Calculated properties

scalar-relativistic CCSD(T) predicts that an isolated pair of neutral O and Ir atoms (lowest electronic state found, relative to the separate atoms) (remark: not checked against measurements; lacks spin-orbit coupling, which matters here) has an interaction energy (0.8 Å apart) of 151.0 eV, an interaction energy (0.9 Å apart) of 84.84 eV, an interaction energy (1 Å apart) of 47.06 eV, an interaction energy (1.1 Å apart) of 24.61 eV, an interaction energy (1.2 Å apart) of 11.07 eV and an interaction energy (1.3 Å apart) of 3.079 eV.
transition-state theory on HSE06-D3(BJ)//r2SCAN+rVV10 predicts that MoO2Cl2 adsorbed on a full inhibitor layer of pyrrole (bound by pyrrole + OH* → C4H4N* + H2O; 2.7 per nm²), less one molecule per cell, on amorphous Al2O3 with 7.2 OH per nm² (1.11 nm² cell, gas at 10 Pa) (remark: not checked against measurements; one patch of a glass that a learned potential made; the slab has a lower form; with estimated vibrations) has a log10 of the equilibrium fractional coverage by the intact molecule, ignoring reactions (400 °C) of -5.1.
DD-RSH-CAM predicts that a Nb atom occupying a Zr lattice site (NbZr) in monoclinic zirconia (remark: this method missed its lab check on levels) has an emission width at 300 K (hole capture at charge 0) of 0.70 eV.
DD-PBE0 predicts that O-vacancy defect in a-In-Ga-Zn-O of metal composition In:Ga:Zn = 1:1:4 (atomic) (sample #5 (156 atoms), Fermi level at the CBM, relative to ½O₂) (remark: a learned potential made the glass; not checked against measurements; the highest saddle's energy is only estimated; corrected for the glass's own relaxation) has a lowest formation energy plus long-range migration barrier (charge +2) of 4.48 eV.
HSE06 on r2SCAN geometries gives a Ga atom (bonded to 4 O; 2.62 Å from the defect) at interstitial H (charge -1; as a hydroxyl; nearest metals Ga at 2.3 Å, Zn at 2.4 Å, Zn at 2.5 Å, Ga at 2.6 Å and In at 2.8 Å) in amorphous In-Ga-Zn oxide (In:Ga:Zn = 1:1:2) (remark: such values missed their lab check; a learned potential made the glass; metals trap two of the electrons, and in HSE06 such forms are almost never as stable as charge +1; includes a lasting rearrangement of the glass; the sign means little, as η is near 1) a quadrupole coupling C_Q of ⁷¹Ga of 12.1 MHz.
LAK on r2SCAN geometries predicts that an O atom (bonded to 1 In and 2 Ga; 2.89 Å from the defect) at interstitial H (charge +1; as a hydroxyl; nearest metals In at 2.7 Å, Ga at 2.7 Å, In at 2.7 Å, Ga at 2.8 Å and In at 2.9 Å) in amorphous In-Ga oxide (In:Ga = 1:1) (remark: such values missed their lab check; a learned potential made the glass; includes a lasting rearrangement of the glass) has a quadrupole coupling C_Q of ¹⁷O of 2.90 MHz.
DFT (LDA) gives wurtzite-structure GaN with 41.7% of its cation sites occupied by Sc (zero stress, one Ga₂₈Sc₂₀N₄₈ special quasirandom structure (SQS)) (remark: not checked against measurements) a static permittivity perpendicular to c (at fixed strain) of 11.20 and a static permittivity along c (at fixed strain) of 14.25.
r2SCAN+rVV10 gives HBr/Si(100) at a coverage of 5.1 HBr per nm², starting from the clean p(2×2) buckled-dimer surface (simulation cell with a 1.18 nm² cross-section parallel to the surface) (remark: a rebuilt layer, which a real surface needn't reach; from a provisional projection) a mean ICOHP of the intact back bonds to Si before the modification (surface Si bonded to 1 Br of the added atoms) of -5.59 eV and a mean ICOHP of the intact back bonds to Si after the modification (surface Si bonded to 1 Br of the added atoms) of -5.30 eV.
B2GP-PLYP-D3(BJ)//ωB97X-D3(BJ) predicts that the gas-phase dissociative electron attachment e⁻ + n-C3F7I → C2F5⁻ + CF2I (parent molecule: heptafluoro-1-iodopropane) (remark: not checked against measurements) has a thermochemical threshold energy at 0 K of 1.78 eV.
DFT-HSE06 gives nitrogen incorporated in place of oxygen in the amorphous InGaZnO₄ network (mean across 4 sites, local environment of the replaced O: 3 × In + 1 × Zn) (remark: a learned potential made the glass; not checked against measurements, and a related check on crystals missed; a single hole may be bound too weakly) an effective correlation energy U of 0.49 eV.
RPBE//rev-vdW-DF2 predicts that CHF₂(a) → CF₂(a) + H(a) on the Rh(111) facet (remark: not checked against measurements) has a reaction energy (each species adsorbed separately) of -0.23 eV.
DFT-r2SCAN gives a Sb atom occupying a B lattice site (SbB) in zinc-blende boron phosphide (charge state +2) a distance from Sb to P (the 4 nearest P) of 2.34 Å and a stretching force constant between Sb and P (the 4 nearest P) of 15.3 eV/Å².